formula; symmetry; system; functional; average outward movement of the atoms coordinating the defect site [Å]; maximum atomic displacement in the host lattice [Å]
Sr3NbTi2O9; Cmmm, No. 65; neutral oxygen vacancy (V_O) (site 2 of 4), 30-atom simulation cell; DFT (r2SCAN); 0.009; 0.181
Hf2ZrAl; P4/mmm, No. 123; neutral hafnium on the zirconium site (Hf_Zr), 32-atom simulation cell; DFT (r2SCAN); -0.009; 0.009
HfTaAl4; F-43m, No. 216; neutral aluminum on the hafnium site (Al_Hf), 48-atom simulation cell; DFT (r2SCAN); 0.009; 0.014
Ta4VMoC4; P-1, No. 2; neutral carbon vacancy (Vac_C) (next to 1 Mo, 3 Ta and 2 V), 30-atom simulation cell; DFT (r2SCAN); 0.039; 0.109
ZrPd6Zn; P4/mmm, No. 123; neutral zinc on the palladium site (Zn_Pd) (site 2 of 2), 32-atom simulation cell; DFT (r2SCAN); -0.016; 0.107
ordered Sn0.4Si0.6; I-4m2, No. 119; neutral silicon vacancy (V_Si) (site 3 of 3), 30-atom simulation cell; DFT (r2SCAN); -0.287; 0.319
Sc3AgAl3Ge2; P31m, No. 157; neutral aluminum on the scandium site (Al_Sc), 27-atom simulation cell; DFT (r2SCAN); -0.025; 0.428
ordered PbS0.25Se0.5Te0.25; P-1, No. 2; neutral sulfur vacancy (V_S), 32-atom simulation cell; DFT (r2SCAN); -0.007; 0.071
Ta8Pt; I4/mmm; neutral Pt-on-Ta antisite (8-fold site), 27-atom cell; DFT (r2SCAN); 0.018; 0.100
MgCuPI; Pmm2, No. 25; neutral copper on the phosphorus site (Cu_P), 32-atom simulation cell; DFT (PBEsol); -0.006; 1.392
MgCo6Zn6; Immm, No. 71; neutral cobalt vacancy (V_Co) (site 1 of 2), 26-atom simulation cell; DFT (r2SCAN); -0.034; 0.213
Y2Pt3CuGe4; P-4m2, No. 115; neutral platinum vacancy (V_Pt) (4-fold site), 30-atom simulation cell; DFT (r2SCAN); -0.108; 0.109